crystal & system & theory & remark & result \\
\hline
the reaction Ni(tmeda)Cl* + Al(CH3)3Cl* → Ni(tmeda)(CH3)Cl* + Al(CH3)2Cl* on Al-terminated Ni2Al3(10-11) & tmeda: tetramethylethylenediamine & harmonic transition-state theory on RPBE//rev-vdW-DF2 & - & log10 of the forward rate constant in site⁻¹ s⁻¹ at 200 °C and unit coverages -3.3; log10 of the forward rate constant in site⁻¹ s⁻¹ at 300 °C and unit coverages -0.5; log10 of the forward rate constant in site⁻¹ s⁻¹ at 400 °C and unit coverages 1.4 \\
reaction Co(iPr-amd)2* → Co(iPr-amd)* + iPr-amd* on Si-terminated CoSi2(111) precovered with 2.0 N(CH3)2 per nm² & 1.49 nm² cell, iPr-amd: N,N'-diisopropylacetamidinate & harmonic transition-state theory on r²SCAN+rVV10//rev-vdW-DF2 & the same calculation in rev-vdW-DF2 missed its lab check on clean surfaces' barriers; a lower path may have been missed; only an estimate, as no saddle converged; may be too fast, as any rise to the separated fragments isn't counted; may be bound too weakly, as this method favours another spin & base-10 logarithm of the forward reaction rate constant in s⁻¹ at 200 °C 8.1; base-10 logarithm of the forward reaction rate constant in s⁻¹ at 300 °C 8.4; base-10 logarithm of the forward reaction rate constant in s⁻¹ at 400 °C 8.6; log₁₀ of the reaction probability per gas-surface collision at 300 °C, without blocking by the layer -3.0 \\